| compound | space group | functional | result |
|---|---|---|---|
| AgAl7Sr2 | P-4m2 | r²SCAN | mean Sr Bader volume 19.6 Å^3; mean Ag Bader volume 27.6 Å^3; mean Al Bader volume 21.9 Å^3 |
| GaNiV2 | P4/mmm | r²SCAN | mean V Bader volume 11.1 Å^3; mean Ni Bader volume 14.2 Å^3; mean Ga Bader volume 14.7 Å^3 |
| Pt5Au3 | Cmmm | r²SCAN | mean Pt Bader volume 16.2 Å^3; mean Au Bader volume 15.9 Å^3 |
| C16H13BrO2 | P21 | r2SCAN+rVV10 | mean C Bader volume 10.5 Å^3; mean H Bader volume 6.1 Å^3; mean O Bader volume 16.2 Å^3; mean Br Bader volume 36.3 Å^3 |